DFT results

- Sc4InC2Bi (space group P-6m2, No. 187): r2SCAN ⟨q_Bader⟩(Sc) 1.64 e, ⟨q_Bader⟩(In) -1.11 e, ⟨q_Bader⟩(C) -2.26 e, ⟨q_Bader⟩(Bi) -0.91 e
- ZrNb2Ga2 (space group P4/mbm, No. 127): r2SCAN ⟨q_Bader⟩(Zr) 1.16 e, ⟨q_Bader⟩(Nb) 0.52 e, ⟨q_Bader⟩(Ga) -1.09 e
- BaLa3Mn4O12 (space group Im-3m, No. 229): r2SCAN+U ⟨q_Bader⟩(Ba) 1.56 e, ⟨q_Bader⟩(La) 2.18 e, ⟨q_Bader⟩(Mn) 1.85 e, ⟨q_Bader⟩(O) -1.29 e
- HgV4Te8 (space group F-43m, No. 216): r2SCAN+rVV10 ⟨q_Bader⟩(Hg) 0.05 e, ⟨q_Bader⟩(V) 1.16 e, ⟨q_Bader⟩(Te) -0.59 e